crystal & space group & case & functional & remark & Zr-91 spin-dipolar hyperfine constant A$_{dip}$ (A∥ = A$_{iso}$ + 2A_dip) [MHz] \\
\hline
monoclinic ZrO2 & P21/c & Sc on Zr's site next to a vacancy of O, charge +2, spin 1/2, on the O site with 3 Zr at a mean 2.09 Å, about C1 symmetry, nucleus: Zr with 6 O at 2.03 to 2.26 Å, 3.61 Å from the atom with the most spin & HSE06 & the isotropic part lacks core polarization & -0.29 \\
HfZrO$_{4}$ & Pc & N-F pair (N$_{\mathrm{O}}$–F$_{\mathrm{O}}$), polar orthorhombic phase, Hf and Zr in alternate (001) planes, charge +1, spin 1/2, on the O site with 1 Hf and 2 Zr at a mean 2.11 Å and the O site with 2 Hf and 1 Zr at a mean 2.11 Å, about C1 symmetry, nucleus: Zr with 6 O at 2.03 to 2.30 Å and 1 N at 2.22 Å, 2.22 Å from the atom with the most spin & PBEsol on HSE06 geometries & this charge is never the stable one; the isotropic part lacks core polarization & -0.63 \\
ZrSiO$_{4}$ & I4$_{1}$/amd & P-F pair (P$_{\mathrm{Si}}$–F$_{\mathrm{O}}$), charge +1, spin 1/2, about Cs symmetry, nucleus: Zr with 7 O at 2.11 to 2.27 Å and 1 F at 2.23 Å, 3.53 Å from the atom with the most spin & PBEsol on HSE06 geometries & this charge is never the stable one; the isotropic part lacks core polarization & -2.23 \\
monoclinic HfO$_{2}$ & P2$_{1}$/c & Zr-Zr pair (Zr$_{\mathrm{Hf}}$–Zr$_{\mathrm{Hf}}$), charge -1, spin 1/2, about C1 symmetry, nucleus: Zr with 7 O at 2.09 to 2.30 Å, part of the defect and with the most spin & DD-PBE0 on HSE06 geometries & hardly checked against measurements for such a metal; the orbital term is left out, and may be large; the isotropic part lacks core polarization & -10.5 \\
wurtzite AlN & - & H-Zr pair (H$_{\mathrm{i}}$–Zr$_{\mathrm{Al}}$), charge -1, spin 1/2, about Cs symmetry, nucleus: Zr with 1 H at 1.85 Å and 5 N at 2.09 to 2.81 Å, part of the defect and with the most spin & HSE06 & hardly checked against measurements for such a metal; the orbital term is left out, and may be large; the isotropic part lacks core polarization & -14.5 \\